DFT results

Compound  System  Method  Remark  Result
W-site-doped 2H-WS2 (P63/mmc) with an atomic ratio Nb/(W + Nb) of 4.17% (7.7×10²⁰ cm⁻³)  layered bulk crystal, periodic neutral dopants, pristine r2SCAN+rVV10 cell, no SOC  LAK on r2SCAN+rVV10 geometries  not checked against measurements  energy of the conduction valley at 0.25 of the way from K to H relative to the band edge (undoped host) 0.163 eV; change on doping in the energy of the conduction valley at 0.25 of the way from K to H relative to the band edge 0.030 eV
W-site-doped 2H-WSe2 (P63/mmc) with an atomic ratio Nb/(W + Nb) of 3.12% (5.0×10²⁰ cm⁻³)  layered bulk crystal, periodic neutral dopants, pristine r2SCAN+rVV10 cell, no SOC  r2SCAN on r2SCAN+rVV10 geometries  not checked against measurements  energy of the conduction valley at 0.25 of the way from K to H relative to the band edge (undoped host) 0.255 eV; change on doping in the energy of the conduction valley at 0.25 of the way from K to H relative to the band edge 0.014 eV; depth of the valence valley at K below the valence band edge (undoped host) 0.225 eV; change on doping in the depth of the valence valley at K below the valence band edge -0.037 eV